bare ruthenium (0001) substrate, band of the Ta-N stretch of N bonded to two C and Ta (2 modes per cell) at the reacting site after the step Ta(NMe2)5 → Ta(NMe2)4* + NMe2*, 1.0 nm² supercell / DFT (PBEsol) (remark: another conformer than in r2SCAN+rVV10; the product may have lower forms) / mean internuclear distance r of the bonds taking part in the stretch 2.079 Å
amorphous InGaZnO_x (In/Ga/Zn molar ratio 2/1/1), O atom (of a hydroxyl; neighbours Ga at 1.89 Å (which has 4 O), In at 2.22 Å (6 O); H at 0.966 Å; 0.97 Å from the defect) at interstitial H (charge +1; as a hydroxyl; nearest metals Ga at 2.5 Å, In at 2.7 Å, In at 3.0 Å, In at 3.3 Å and Zn at 3.5 Å) / r2SCAN with a full core hole (remark: such values missed their lab check; a learned potential made the glass) / E_onset(with defect) − E_onset(without defect) for the same atom's O K-edge absorption 2.08 eV / change in oxygen K-edge X-ray absorption centroid energy from that of the same atom without the defect 1.07 eV
wurtzite GaN (P63mc), Fe on Ga's site next to interstitial Be, charge +1, spin 2, about Cs symmetry, nucleus: N with 1 Be at 1.65 Å, 3 Ga at 1.98 to 2.03 Å and 1 Fe at 2.19 Å, 2.19 Å from the atom with the most spin, mean of 2 alike / DD-PBE0 on HSE06 geometries / isotropic hyperfine parameter A_iso of ¹⁴N 4.16 MHz / dipolar hyperfine coupling T of ¹⁴N (A∥ = A_iso + 2T) 0.78 MHz / Voronoi atomic spin population ρ 0.055 electrons
HfO₂ (Pca2₁), N_O–Sc_Hf, charge +3, spin 1/2, on the O site with 3 Hf at a mean 2.10 Å, about C1 symmetry, nucleus: Hf with 7 O at 2.08 to 2.30 Å, 3.05 Å from the atom with the most spin / r2SCAN on HSE06 geometries (remark: the electron may be partly the host's own) / Voronoi atomic spin population ρ 0.010 electrons
o-phase Hf₀.₅Zr₀.₅O₂ MIM stack with TiN(111) as both electrodes, N atom (bonded to 3 Ti at 2.13 to 2.16 Å and 2 Zr at 2.17 to 2.28 Å; 2.9 Å from the defect's centre; 1.3 Å outside the electrode's outer plane that the polarization points towards) at F on O's site (1.1 Å outside the electrode's outer plane that the polarization points towards) in a stack / r2SCAN ΔSCF (remark: atoms' shifts narrowly missed their lab check; one small model of the interface; includes a wider rearrangement of the stack; atoms move off their sites; the stack's own moments are left out) / N 1s CEBE (zero at EF, scale calibrated to one measured line) 396.85 eV / N 1s BE shift vs. the mean BE inside the defect-free electrode -0.21 eV
surface step Cu(CH₃NC(CH₃)NCH₂)* → Cu* + CH₃NC(CH₃)NCH₂* on the Al/Cu-terminated η2-CuAl(001) surface (axes b < c < a) / rev-vdW-DF2 (remark: this method missed its lab check) / transition-state energy relative to the adsorbed reactant 0.64 eV
Nb_1 on Rh(110) / DFT (PBEsol) (remark: the same calculation in r2SCAN+rVV10 missed its lab check on metal adatoms; one such structure, met by chance) / adsorption energy of the atom from vacuum, after it has incorporated into or reconstructed the surface -8.883 eV
adsorbate-free Au(111) surface, ordered monolayer of the phosphonic acid C6H7O3P (R-PO(OH)2 → RPO3* + H2, R = phenyl), molecules packed at 3.43 per nm², 1 to a cell / BEEF-vdW on rev-vdW-DF2 geometries (remark: not checked against measurements; without the herringbone reconstruction) / energy change per molecule on reaction of the gas with the uncoated surface (negative if energy is released) 1.35 eV / bare-surface work function Φ0 5.37 eV
β-Ga₂O₃, Niᵢ center, defect conc. 1E20/cm3, q = +2, 2 unpaired e⁻, excl. free-carrier scattering / PBEsol (partly with r2SCAN force constants) + T-matrix and Boltzmann transport (remark: the same calculation in r2SCAN missed its lab check on dopants that give free carriers; the defect's scattering is probably a little low; leaves out scattering by the defect's spin or reorientation) / average inverse phonon lifetime due to defects at 1.5 THz 5.6 ns⁻¹ / average inverse phonon lifetime due to defects at 2 THz 30 ns⁻¹ / average inverse phonon lifetime due to defects at 3 THz 110 ns⁻¹ / average inverse phonon lifetime due to defects at 4 THz 130 ns⁻¹ / average inverse phonon lifetime due to defects at 6 THz 160 ns⁻¹
α-cristobalite SiO₂(101) slab with single (Q3) silanols at a coverage of 4.9 nm⁻², O atom (in C9H17N2O3Ti; bonded to C and O) of the adsorbed product of the step O-Ti(C5H5)(NMe2)2* + O3 → O-Ti(NMe2)2(C5H5O3)* (earlier: TiCp(NMe2)3 binds at O-H and loses NMe2 as HNMe2), areal coverage of 0.61 per square nanometer / HSE06 ΔSCF on r2SCAN+rVV10 geometries (remark: not checked against measurements; the product may have lower forms; less sure, as electrons probably drifted into a level that the hole pulls down) / O 1s core-electron binding energy shift (ΔCEBE) relative to O bound to O in an isolated O₃ molecule -2.40 eV
[Bi(C₆H₄O₂)(OH)(H₂O)₂] species in an aqueous medium, roughly square pyramidal, singlet, ligand bound by 2 phenolic O; ligand, in any protonation state: catecholate / B3LYP-D4/C-PCM with no outer waters / shortest bond length from Bi to the ligand's phenolic O 2.206 Å / longest bond length from Bi to the ligand's phenolic O 2.216 Å / Bi–O distance to the hydroxido ligand 2.154 Å / shortest Bi–OH2 bond length 2.674 Å / largest Bi–Ow bond distance 2.693 Å
diffusion of the interstitial H along the coincidence interface of IrAl(110) with Ta-terminated WC-type TaN(0001), lattices matched 9:16 by surface cells, in-plane rotation 5.9°, TaN lattice strained to fit by -0.4% and -4.2% / DFT (r2SCAN) (remark: this method missed its lab check; an idealized interface) / activation energy for migration along [001] 0.74 eV / activation energy for migration along [11̄0] 0.74 eV / migration barrier along the easiest direction, referenced to bulk 0.18 eV / migration barrier in the easiest direction minus the bulk's, plus the segregation energy -1.46 eV